With r2SCAN, we obtain for F-43m InP containing 3.1×10²⁰ cm⁻³ of Sc_In defects (1.56% of In sites) (neutral impurity under periodic boundary conditions, site-symmetry group -43m, cell constrained to the undoped r2SCAN+rVV10 lattice) (remark: not checked against measurements) a ⟨d$_{NN}$⟩ around Sc of 2.550 Å, a shift of Sc away from its nominal lattice site of 0.00 Å and a mean undoped-host bond length at the substitution site of 2.549 Å.
With r2SCAN, we obtain for In2O3 (Ia-3) with Sc on 1.56% of the In sites (4.8×10²⁰ cm⁻³) (periodic array of neutral dopants, site beside 6 O, at the undoped r2SCAN lattice, site symmetry 2) (remark: not checked against measurements; another form is close in energy, and other methods may prefer it) a ⟨d$_{NN}$⟩ around Sc of 2.148 Å, a minimum nearest-neighbour distance of Sc of 2.095 Å, a max. Sc NN distance of 2.205 Å, a shift of Sc away from its nominal lattice site of 0.00 Å, a mean undoped-host bond length at the substitution site of 2.189 Å and an average linear lattice expansion if the cell were free to relax of -0.040 %.